DFT results

| Compound | Symmetry | Case | lab value | Functional | Result |
|---|---|---|---|---|---|
| TiNb2Mo5 | Cm | under -2.4% of biaxial strain in the (001) plane (on the ordered crystal's own axes) | - | GGA-PBE | lattice constant a 9.360 Å; lattice constant b 4.409 Å; lattice constant c 6.499 Å |
| Ge1 Ni3 Pd3 Si2 | P-6 | In on the Si site (next to 6 Ni and 3 Pd), 25% In | - | GGA-PBEsol | lattice constant a 6.078 Å; lattice constant c 3.703 Å; mean distance from the doped site to its 9 nearest neighbours 2.572 Å; change in volume per atom 4.468 % |
| Al3 Ga1 In2 N6 | Cm | Hg on the Al site (site 3 of 3), 16.7% Hg | - | GGA-PBEsol | lattice constant a 12.11 Å; lattice constant b 3.274 Å; lattice constant c 7.917 Å; mean distance from the doped site to its 4 nearest neighbours 2.239 Å; change in volume per atom 3.911 % |
| ZrNbCN | R3m | S substituting for N, 25% S | - | r2SCAN meta-GGA | lattice constant a 3.279 Å; lattice constant c 16.13 Å; mean distance from the doped site to its 6 nearest neighbours 2.511 Å; change in volume per atom 6.557 % |
| In4AlP5 | I-4 | - | - | GGA-PBE | lattice constant a 9.267 Å; lattice constant c 5.866 Å; density 4.226 g/cm³; mean distance to the nearest neighbour 2.481 Å; shortest distance between two atoms 2.395 Å |
| Hg1 Se1 Te1 Zn1 | R3m | Cu on the Hg site, 1 in 7 | - | r2SCAN meta-GGA | lattice constant a 4.308 Å; lattice constant c 21.02 Å; mean distance from the doped site to its 4 nearest neighbours 2.464 Å; change in volume per atom -2.794 % |
| YScInN3 | P3m1 | Hf substituting for Y, 1 in 4 | - | GGA-PBEsol | lattice constant a 3.293 Å; lattice constant c 7.934 Å; mean distance from the doped site to its 6 nearest neighbours 2.250 Å; change in volume per atom -1.911 % |
| Cr1 Ni1 Se2 | P-3m1 | S on the Se site, 1 in 18 | - | GGA-PBEsol | lattice constant a 3.584 Å; lattice constant c 5.544 Å; mean distance from the doped site to its 6 nearest neighbours 2.277 Å; change in volume per atom -0.623 % |
| Mn1 S2 Zn1 | Cm | Al on the Zn site, 1 in 8 | - | GGA-PBE | lattice constant a 6.597 Å; lattice constant b 3.863 Å; lattice constant c 6.790 Å; mean distance from the doped site to its 4 nearest neighbours 2.297 Å; change in volume per atom -0.616 % |
| Bi1 Na3 O4 | Cmmm | N on the O site (6-fold site), under -0.8% of biaxial strain in the (001) plane (on the ordered crystal's own axes), 6.25% N | - | GGA-PBEsol | lattice constant a 6.659 Å; lattice constant b 9.331 Å; lattice constant c 3.328 Å; mean distance from the doped site to its 6 nearest neighbours 2.384 Å; change in volume per atom 0.234 % |
| Co1 Mn2 Ni1 P2 | P21/m | - | - | GGA-PBEsol | lattice constant a 5.779 Å; lattice constant b 3.410 Å; lattice constant c 6.618 Å; density 7.370 g/cm³; mean distance to the nearest neighbour 2.219 Å; β of the conventional cell 90.44 ° |
| rutile TiO2 | P42/mnm | - | a = 4.584, c = 2.953 Å (rutile), density = 4.2 g/cm³ (rutile, specific gravity) | r2SCAN meta-GGA | lattice constant a 4.597 Å; lattice constant c 2.954 Å; density 4.250 g/cm³; mean distance to the nearest neighbour 1.948 Å; shortest distance between two atoms 1.948 Å |
| Li2TaNbO6 | R3 | Hf substituting for Nb, 1 in 4 | - | GGA-PBEsol | lattice constant a 5.224 Å; lattice constant c 14.17 Å; mean distance from the doped site to its 6 nearest neighbours 2.072 Å; change in volume per atom 0.791 % |
| Pd5 Pt1 Si3 | Amm2 | - | - | GGA-PBE | lattice constant a 3.538 Å; lattice constant b 11.13 Å; lattice constant c 6.620 Å |
| Ti2W2AlC3 | P3m1 | - | - | r2SCAN meta-GGA | lattice constant a 3.047 Å; lattice constant c 23.72 Å |
| PtTe2 | - | Ta substituting for Pt in a sheet, 1 in 12 | - | GGA-PBE | lattice constant a 3.990 Å; height between the outermost atoms 3.438 Å; mean distance from the doped site to its 6 nearest neighbours 2.833 Å; change in area per atom -1.480 % |